rhombohedral Ca2NBr (R-3m) / r²SCAN / elastic constant C11 129 GPa / elastic constant C12 37.5 GPa / elastic constant C13 27.4 GPa / elastic constant C33 110 GPa / elastic constant C44 33.9 GPa / elastic constant C14 4.5 GPa
La2Rh2Al (Immm) / r²SCAN / plasma frequency 3.36 eV / rms Fermi velocity ⟨v_F²⟩^(1/2) 3.66 ×10⁵ m/s / resistivity–mean free path product (ρλ) 18.4 ×10⁻¹⁶ Ω m² / minimum plasma frequency 2.42 eV / maximum plasma energy ħω_p 4.21 eV / resistivity × MFP along the best axis 13.4 ×10⁻¹⁶ Ω m²
tetragonal Nb5Fe4Si4 (I4/m) / r²SCAN / Nb-4d N(EF) per eV per Nb atom 0.56 / Fe-3d N(EF) per eV per Fe atom 0.53 / Si-3p N(EF) per eV per Si atom 0.11
hexagonal Y3Mg2Cu3 (P6_3/mcm) / r²SCAN / minimum Y–Cu interatomic distance 2.81 Å / minimum Mg–Mg interatomic distance 2.84 Å
monoclinic CeEr3S6 (P2_1/m) / r²SCAN / ΔEf -2.43 eV atom⁻¹
Ni2FeGa (Fm-3m) / r²SCAN / net magnetization 0.94 μB/atom; vs experiment: Ni2FeGa (orthorhombic martensite): saturation moment per atom 0.792 μB (5 K)
orthorhombic TmWC2 (Pnma) / r²SCAN (remark: metallic, and in good metals electrons carry most of the heat) / K/G 1.74 / vl 5.66 km s⁻¹ / shear wave velocity 3.23 km s⁻¹ / average acoustic velocity 3.59 km s⁻¹ / T_Debye 459 K / lower limit of lattice thermal conductivity 1.2 W m⁻¹ K⁻¹
monoclinic Li3Cr2VO6 (C2/m) / r²SCAN+U / electron effective mass along b 12 mₑ
TiFeRuSn (F-43m) / r²SCAN / density-of-states mass of conduction electrons 14 mₑ / effective density of states in the conduction band at 300 K 1.3e+21 cm⁻³ / CB1–CB2 separation within the CBM spin channel 0.00 eV / valence-band hole effective mass 0.37 mₑ / mh* (DOS) 0.58 mₑ / Nv at 300 K 1.1e+19 cm⁻³
orthorhombic CaLaNi2Al4 (Amm2) / r²SCAN / La quadrupolar coupling magnitude 64.0 MHz / position of the highest-frequency peak in the lanthanum NQR spectrum 12.6 MHz
orthorhombic Fr2PuO3 (Cmc2_1) / r²SCAN+rVV10 / calculated VBM–CBM gap 1.36 eV
monoclinic HfI4 (C2/c) / r²SCAN shifted to the HSE06 gap with spin–orbit coupling / refractive index (589 nm, 39° from c) 2.45 / refractive index nb at 589 nm 2.52 / real part of the refractive index at 589 nm with the electric field 12° off the a axis 2.53
monoclinic LiGaI3 (P2_1/m) / r²SCAN+rVV10 / K/G 1.62 / vl 2.48 km s⁻¹ / shear wave velocity 1.44 km s⁻¹ / average acoustic velocity 1.60 km s⁻¹ / T_Debye 148 K / lower limit of lattice thermal conductivity 0.29 W m⁻¹ K⁻¹
CH5B9Br5Cs (P4/nmm) / r²SCAN+rVV10 / calculated smallest valence-to-conduction band separation at the same k-point 3.86 eV
tetragonal YMnRuSi2 (I-4m2) / r²SCAN / minimum Mn–Si interatomic distance 2.40 Å / minimum Ru–Si interatomic distance 2.40 Å / minimum Y–Si interatomic distance 3.07 Å
monoclinic Tl2SnCl2F4 (C2/m) / r²SCAN+rVV10 / ΔEf -2.07 eV atom⁻¹